DFT results

compound  symmetry  system  functional  average distance from each atom to its closest neighbor [Å]  slab thickness d between the centres of the outermost atoms [Å]  minimum interatomic distance [Å]
(010) monoclinic Bi2MgO4 surface  C2/m  5.0 Å thick  HSE06  1.992  3.328  1.881
(100) tetragonal Rh3YP surface  I4mm  7.9 Å thick  r2SCAN  2.356  6.006  2.189
(100) tetragonal Co2HfB2 surface  I4/mmm  6.8 Å thick  r2SCAN  2.065  5.172  1.774
Hf2S  P63/mmc  (11-20) surface, 5.0 Å film  r2SCAN  2.591  3.781  2.574
rutile VO2  P42/mnm  (001) surface, 5.6 Å film  r2SCAN  1.777  4.406  1.753
(11-20) rhombohedral ordered InP0.75As0.25 surface  R3m  8.4 Å thick  HSE06  2.539  7.089  2.514
(100) monoclinic Sn2NiCu2Au surface  C2/m  13.0 Å thick  r2SCAN  2.565  10.84  2.456
Ba2Mg6Sn3  P-62m  (10-10) surface, 22.7 Å film  r2SCAN  3.036  20.91  2.840